Relaxed structures from a DFT study of a vacancy of P next to interstitial H in GaP (F-43m)

They can include metastable forms, forms that only their symmetry keeps from distorting, and reference structures, such as a clean host or a free molecule. Many lattices were held, and may come from another functional. Learned potentials proposed many of the starting structures, and made any amorphous part.

A supercell with the defect (108 Ga, 1 H and 107 P atoms, charge -1, net moment 1 μB), relaxed in HSE06:
216
Lattice="0 0 16.3558 0 16.3559 0 -16.3559 0 0" pbc="T T T"
Ga -13.66 2.711 0.018
Ga -10.909 5.444 0.002
Ga -0.006 5.452 0.005
Ga -13.627 8.175 0
Ga -8.187 8.191 0
Ga -2.726 8.178 0
Ga -16.349 10.895 0.007
Ga -10.918 10.922 0.004
Ga -5.432 10.915 0.004
Ga -13.695 13.648 0.021
Ga -8.169 13.638 0.002
Ga -10.917 16.349 0.01
Ga -2.644 13.728 0.081
Ga -0.43 0.038 0.367
P -4.078 1.385 1.322
P -15.036 1.366 1.379
P -9.541 1.357 1.362
P -12.274 4.082 1.367
P -6.812 4.085 1.355
P -1.365 4.088 1.361
P -14.988 6.813 1.364
P -9.532 6.804 1.361
P -4.093 6.817 1.362
P -12.24 9.516 1.364
P -6.812 9.546 1.36
P -1.358 9.528 1.367
P -14.944 12.189 1.385
P -9.539 12.275 1.363
P -4.051 12.27 1.352
P -12.285 14.991 1.369
P -6.793 14.995 1.355
H -1.045 14.078 1.681
Ga -2.36 0.038 2.298
Ga -10.91 2.715 2.726
Ga -5.432 2.718 2.708
Ga -8.173 5.439 2.723
Ga -13.613 5.465 2.731
Ga -2.721 5.452 2.72
Ga -16.349 8.172 2.732
Ga -10.875 8.173 2.731
Ga -5.455 8.178 2.726
Ga -13.592 10.858 2.742
Ga -8.158 10.924 2.724
Ga -2.719 10.895 2.732
Ga 0.001 13.496 2.728
Ga -10.91 13.633 2.725
Ga -5.38 13.653 2.71
Ga -8.163 16.348 2.714
Ga -13.665 16.354 2.721
Ga -16.323 2.764 2.759
P -3.875 15.052 3.879
P -1.346 1.366 4.046
P -6.787 1.35 4.071
P -12.28 1.353 4.086
P -14.97 4.126 4.112
P -9.533 4.072 4.087
P -4.084 4.087 4.082
P -12.242 6.817 4.098
P -6.816 6.809 4.087
P -1.361 6.813 4.094
P -14.976 9.515 4.106
P -4.091 9.534 4.091
P -9.522 9.554 4.089
P -1.341 12.189 4.139
P -12.259 12.26 4.095
P -6.781 12.295 4.072
P -15.028 14.958 4.054
P -9.535 14.994 4.084
Ga -5.325 16.33 5.329
Ga -8.16 2.704 5.443
Ga -2.708 2.711 5.423
Ga -5.447 5.445 5.446
Ga -5.444 10.916 5.444
Ga -13.648 13.627 5.434
Ga -8.155 13.638 5.441
Ga -2.705 13.648 5.387
Ga -10.909 16.35 5.445
Ga -0.005 16.354 5.416
Ga -13.627 2.725 5.455
Ga -10.891 5.439 5.456
Ga -16.351 5.465 5.469
Ga -13.613 8.166 5.469
Ga -8.17 8.18 5.451
Ga -2.726 8.175 5.455
Ga -16.339 10.858 5.49
Ga -10.89 10.91 5.459
P -14.996 1.353 6.802
P -9.538 1.354 6.807
P -4.07 1.352 6.788
P -12.26 4.082 6.822
P -6.812 4.081 6.808
P -1.359 4.082 6.808
P -14.984 6.817 6.839
P -9.535 6.815 6.815
P -4.09 6.809 6.815
P -12.257 9.546 6.825
P -6.809 9.549 6.811
P -1.362 9.516 6.842
P -14.987 12.26 6.823
P -9.526 12.279 6.815
P -4.072 12.292 6.784
P -12.277 14.986 6.805
P -6.752 15.011 6.753
P -1.356 14.991 6.797
Ga -8.153 16.346 8.146
Ga -10.9 2.713 8.182
Ga -5.445 2.708 8.156
Ga 0 2.714 8.172
Ga -13.626 5.439 8.191
Ga -8.174 5.447 8.174
Ga -2.723 5.444 8.173
Ga -16.351 8.173 8.207
Ga -10.899 8.176 8.183
Ga -5.449 8.183 8.173
Ga -13.623 10.91 8.192
Ga -8.172 10.909 8.178
Ga -2.722 10.923 8.164
Ga -10.908 13.634 8.174
Ga -5.442 13.637 8.157
Ga -0.001 13.633 8.172
Ga -2.716 16.349 8.165
Ga -13.637 16.35 8.173
P -12.275 1.354 9.544
P -6.816 1.358 9.528
P -1.363 1.357 9.54
P -14.994 4.072 9.548
P -9.543 4.087 9.538
P -4.092 4.08 9.53
P -12.267 6.815 9.547
P -6.816 6.818 9.535
P -1.365 6.804 9.549
P -9.539 9.546 9.542
P -4.088 9.556 9.53
P -6.811 12.279 9.533
P -1.363 12.275 9.543
P -14.998 14.994 9.546
P -9.548 15.002 9.533
P -4.085 14.994 9.536
P -14.993 9.554 9.56
P -12.267 12.279 9.556
Ga -13.64 2.704 10.922
Ga -8.185 2.717 10.897
Ga -2.73 2.722 10.901
Ga -10.908 5.447 10.908
Ga -5.454 5.449 10.893
Ga -0.003 5.439 10.909
Ga -13.631 8.18 10.912
Ga -8.178 8.18 10.904
Ga -2.726 8.191 10.895
Ga -10.904 10.909 10.91
Ga -5.449 10.916 10.902
Ga -0.002 10.924 10.923
Ga -13.64 13.638 10.927
Ga -8.188 13.636 10.894
Ga -2.724 13.638 10.913
Ga -10.936 16.346 10.928
Ga -0.012 16.349 10.918
Ga -5.456 16.354 10.897
P -4.097 6.828 12.249
P -15.011 1.349 12.295
P -9.554 1.359 12.266
P -4.1 1.366 12.259
P -12.274 4.082 12.27
P -6.827 4.091 12.255
P -1.371 4.085 12.27
P -14.995 6.809 12.266
P -9.547 6.818 12.266
P -12.271 9.549 12.273
P -1.366 9.546 12.269
P -6.819 9.552 12.263
P -15.009 12.295 12.301
P -9.549 12.279 12.271
P -4.087 12.27 12.273
P -12.329 15.011 12.33
P -6.826 14.993 12.256
P -1.371 14.995 12.289
Ga -2.747 0.01 13.642
Ga -10.926 2.708 13.637
Ga -5.463 2.732 13.619
Ga -0.018 2.718 13.65
Ga -13.636 5.445 13.635
Ga -8.189 5.449 13.628
Ga -2.731 5.471 13.612
Ga -10.908 8.183 13.633
Ga -5.458 8.184 13.624
Ga 0 8.178 13.627
Ga -13.637 10.916 13.638
Ga -8.18 10.916 13.633
Ga -2.722 10.915 13.649
Ga -10.924 13.636 13.64
Ga -5.453 13.641 13.629
Ga -8.185 16.354 13.626
Ga -0.015 13.653 13.701
Ga -13.753 16.33 13.757
P -12.294 1.352 15.012
P -6.823 1.366 14.981
P -1.404 1.385 15.004
P -15 4.087 14.998
P -9.552 4.08 14.99
P -4.12 4.135 14.962
P -12.267 6.809 14.992
P -6.833 6.828 14.985
P -1.364 6.817 14.989
P -14.991 9.534 14.991
P -4.091 9.537 14.991
P -9.552 9.556 14.994
P -12.297 12.292 15.01
P -6.809 12.27 14.995
P -1.373 12.269 15.03
P -9.546 14.994 14.996
P -4.09 14.985 14.992
P -15.204 15.052 15.206
Ga -5.44 0.011 16.335
Ga -2.768 2.776 16.314
Ga -8.181 2.722 16.352
Ga -5.47 5.471 16.351
